Computed values

## MgCu2-type BaPt2
r2SCAN results
formation energy: -0.86 eV per atom

## Li2Mg3S4 [R-3m], phosphorus substituting for sulfur (P_S)
the study of a defect (r2SCAN, against HSE06's band edges) results
defect's formation energy in mid-gap, under the growth that favours it: 0.66 eV

## W7Mo2Ge [P4/nmm]
r2SCAN results
density: 16.39 g/cm³
energy above competing phases: 34 meV/atom
cohesive energy: 7.10 eV/atom
states at Fermi level: 0.34 per eV per atom

## BaBiO2I [P4/nmm]
r2SCAN+rVV10 results
density: 7.03 g/cm³
energy above competing phases: 189 meV/atom
cohesive energy: 4.26 eV/atom

## TlInF6 [R-3]
r2SCAN+rVV10 results
volume: 14.4 Å³ per atom

## α-ZrNI
vdW-DF3-opt2 results
magnetic moment: 0.00 μB per atom

## CuZrTe2 [Pm]
r2SCAN+rVV10 results
largest atomic moment: 0.45 μB
size of the spin polarisation at Fermi level: 8 %

## Sr3CaTiO6 [R-3c]
r2SCAN results
theoretical band gap: 3.48 eV

## Ba2ZrTiO6 [Fm-3m]
r2SCAN results
volume: 13.7 Å³ per atom

## Rh/Co2/Re1/Ag1 at +2.2% strain
PBEsol results
strain energy of magnet and cap: 1.53 J/m²

## HF with O=C(O)C(F)(F)C(F)(F)F as an additive (temperature 225 °C, pressure 1000 Pa)
PySCF (B3LYP, small basis) results
remark: the pressure is the additive's, beside 1,000 Pa of HF
helper's saddle energy on nitride: -0.46 eV
helper's share of the nitride's rate: 0.51
helper's saddle energy on oxide: 0.11 eV
log10 of the selectivity for nitride: 2.30

## ordered Ba0.75Sr0.25O [R-3m]
HSE06 results
theoretical band gap: 3.58 eV

## HS–Si(O)–NH–Si–Cl dimers at +0.5% strain
PBE results
strain and crowding energy: 0.93 eV per dimer

## ThPt6B2 [C2/m]
r2SCAN results
magnetic moment: 0.00 μB per atom

## MnI2 [P-3m1]
r2SCAN+rVV10 results
largest atomic moment: 4.54 μB
magnetisation: 0.00 T
lead of parallel spins over the best other order: -4 meV per magnetic atom
experiment: ordered moment = 4.6 μB (hexagonal, for Mn, neutron diffraction)

## TiNbPd8 [R-3m]
r2SCAN results
volume: 15.0 Å³ per atom